Crystal, System, Theory, Remark, Huang–Rhys factor S for relaxation in charge state 0 from the geometry of charge state -1, Effective vibrational energy ħΩ of the charge 0 state along the 0/-1 configuration coordinate [meV], Effective vibrational energy ħΩ of the charge -1 state along the 0/-1 configuration coordinate [meV]
m-HfO₂, "Oᵢ, net spin 0 μB at charge 0 and 1 μB at charge -1", DD-r²SCAN, a lower electronic state was found; one charge is never the lowest (negative U); one vibration describes it poorly; such values missed their lab check, 80, 36, 27